According to ωB97M-V/SMD//B3LYP-D4, the second transition state for cleavage of the Ti–O bond in the TiO₂ cluster model Ti(OH)₃-OTi(OH)₃ by HF₂⁻ in water (6 further explicit waters, etchant at 1 mol/L, a path on which the metal first binds the new group; at this point: Ti-F forms) has a Wiberg index of the scissile Ti–O bond to the leaving group of 0.70, a q_IAO(central Ti) of 1.43 e, an intrinsic atomic orbital (IAO) charge of the departing oxygen of -0.74 e and a Wiberg bond index (WBI) for the incipient Ti–F bond of 0.05.
According to ωB97M-V/SMD//B3LYP-D4, the first intermediate in the aqueous cleavage of the Ti-O bond of TiF3-OSi(OH)3 (a cluster model of a silicate of Ti) by HF with H3O⁺ (3 further explicit waters, etchant at 1 mol/L, its parts already together, a path on which the metal first binds the new group; at this point: with the bond whole and a new group other than water on the metal) has a Wiberg index of the scissile Ti–O bond to the leaving group of 0.92, a q_IAO(central Ti) of 1.63 e and an intrinsic atomic orbital (IAO) charge of the departing oxygen of -0.86 e.
According to ωB97M-V/SMD//B3LYP-D4, the second intermediate in the aqueous cleavage of the Ti-O bond of TiF3-OSi(OH)3 (a cluster model of a silicate of Ti) by HF (3 further explicit waters, etchant at 1 mol/L, a path on which the metal first binds the new group; at this point: with the bond whole and a new group other than water on the metal) has a Wiberg index of the scissile Ti–O bond to the leaving group of 0.30, a q_IAO(central Ti) of 1.66 e and an intrinsic atomic orbital (IAO) charge of the departing oxygen of -0.87 e.
At the ωB97M-V/SMD//B3LYP-D4 level, the intermediate state in Ti-O bond cleavage by HBr(aq) in TiO₂ modeled as the cluster Ti(OH)₃-OTi(OH)₃ (3 further explicit waters, etchant at 1 mol/L, its parts already together, a path on which the metal first binds the new group; at this point: with the bond whole and a new group other than water on the metal) shows a Wiberg index of the scissile Ti–O bond to the leaving group of 0.49.
According to ωB97M-V/SMD//B3LYP-D4, TS2 (Ti–O bond cleavage, TiO₂ model cluster Ti(OH)₃-OTi(OH)₃, aqueous F⁻ etchant) (1 further explicit water, etchant at 1 mol/L, a path on which the metal first binds the new group; at this point: Ti-O breaks) has a Wiberg index of the scissile Ti–O bond to the leaving group of 0.08, a q_IAO(central Ti) of 1.54 e and an intrinsic atomic orbital (IAO) charge of the departing oxygen of -0.78 e.